HSE06 on r²SCAN geometries run on a-InGaZnO4, O atom (bonded to 1 In and 2 Ga; 2.89 Å from the defect) at an O vacancy holding one H (charge -1; as H on metal; the missing O was bonded to 1 In, 2 Ga and 1 Zn; nearest metals Zn at 1.9 Å, Ga at 1.9 Å, In at 2.5 Å, Ga at 2.9 Å and Ga at 3.1 Å) (remark: such values missed their lab check; a learned potential made the glass; it may ionize in a larger cell; metals trap two of the electrons, and in HSE06 such forms are almost never as stable as charge +1; includes a lasting rearrangement of the glass) finished: quadrupole coupling C_Q of ¹⁷O = 5.02 MHz
HSE06 on r²SCAN geometries run on amorphous InGaZnO_x (In/Ga/Zn molar ratio 1/4/1), O atom (bonded to 2 In and 1 Ga; 3.05 Å from the defect) at interstitial H (charge -1; as a hydroxyl; nearest metals Zn at 2.7 Å, In at 2.7 Å, In at 3.1 Å, Zn at 3.2 Å and Ga at 3.3 Å) (remark: such values missed their lab check; a learned potential made the glass; metals trap two of the electrons, and in HSE06 such forms are almost never as stable as charge +1) finished: quadrupole coupling C_Q of ¹⁷O = 4.72 MHz
HSE06 on r²SCAN geometries run on gallium zinc oxide (amorphous, 1 Ga per 5 Zn), O atom (bonded to 1 Ga and 2 Zn at 1.81 to 1.92 Å), defect-free, melt-quenched sample 4 (remark: such values missed their lab check; a learned potential made the glass) finished: quadrupole coupling C_Q of ¹⁷O = -4.55 MHz
HSE06 on r²SCAN geometries run on amorphous InGaZnO_x (In/Ga/Zn molar ratio 1/1/4), O atom (bonded to 1 In, 1 Ga and 2 Zn; 2.84 Å from the defect) at interstitial H (charge +1; as a hydroxyl; nearest metals Zn at 2.4 Å, Zn at 2.4 Å, Zn at 2.4 Å, Zn at 2.6 Å and In at 2.7 Å) (remark: such values missed their lab check; a learned potential made the glass; includes a lasting rearrangement of the glass) finished: quadrupole coupling C_Q of ¹⁷O = 2.01 MHz
LAK on r²SCAN geometries run on amorphous InGaZnO_x (In/Ga/Zn molar ratio 1/3/2), O atom (bonded to 1 In, 1 Ga and 2 Zn; 3.16 Å from the defect) at interstitial H (charge -1; as H on metal; nearest metals Ga at 1.6 Å, Zn at 1.8 Å, Ga at 3.1 Å, In at 3.2 Å and Ga at 3.3 Å) (remark: such values missed their lab check; a learned potential made the glass; usually not the lowest form at this charge) finished: quadrupole coupling C_Q of ¹⁷O = -2.07 MHz
LAK on r²SCAN geometries run on amorphous In-Ga oxide (In:Ga = 1:2), O atom (bonded to 2 In and 2 Ga; to 2 In and 1 Ga without the defect; 2.38 Å from the defect) at an O vacancy holding one H (charge -1; as H on metal; the missing O was bonded to 1 In and 2 Ga; nearest metals Ga at 1.5 Å, In at 1.6 Å, Ga at 2.3 Å, Ga at 3.3 Å and In at 3.4 Å) (remark: such values missed their lab check; a learned potential made the glass; metals trap two of the electrons, and in HSE06 such forms are almost never as stable as charge +1) finished: quadrupole coupling C_Q of ¹⁷O = -2.65 MHz
HSE06 on r²SCAN geometries run on amorphous InGaZnO_x (In/Ga/Zn molar ratio 3/1/1), O atom (bonded to 2 In and 1 Zn; 2.70 Å from the defect) at an O vacancy holding two H (charge 0; as two H on metals; the missing O was bonded to 3 In and 1 Zn; nearest metals In at 2.1 Å, In at 2.1 Å, Zn at 2.3 Å, In at 2.5 Å and Zn at 2.9 Å) (remark: such values missed their lab check; a learned potential made the glass) finished: quadrupole coupling C_Q of ¹⁷O = 5.86 MHz
LAK on r²SCAN geometries run on amorphous InGaZnO_x (In/Ga/Zn molar ratio 5/1/3), O atom (bonded to 4 In; 3.20 Å from the defect) at interstitial H (charge -1; as a hydroxyl; nearest metals In at 2.5 Å, In at 2.6 Å, In at 2.6 Å, Ga at 2.7 Å and Zn at 3.0 Å) (remark: such values missed their lab check; a learned potential made the glass; it may ionize in a larger cell; metals trap two of the electrons, and in HSE06 such forms are almost never as stable as charge +1) finished: quadrupole coupling C_Q of ¹⁷O = 1.50 MHz